Calculated properties

compound  symmetry  case  theory  Bader charge of one Ge atom 0.6 Å from the defect center [e]  average partial charge from Bader analysis of 3 germanium atoms 2.5 Å away from the defect center [e]  average partial charge from Bader analysis of 3 germanium atoms 4.0 Å away from the defect center [e]  average partial charge from Bader analysis of 3 germanium atoms 4.1 Å away from the defect center [e]  average partial charge from Bader analysis of 3 germanium atoms 4.6 Å away from the defect center [e]  Bader charge of one Ge atom 4.8 Å from the defect center [e]
diamond-cubic germanium  Fd-3m, no. 227  tin–hydrogen complex (Sn_Ge–Hᵢ), expt. lattice, Q = -1  r2SCAN meta-GGA  0.23  -0.01  0.04  -0.11  0.02  0.00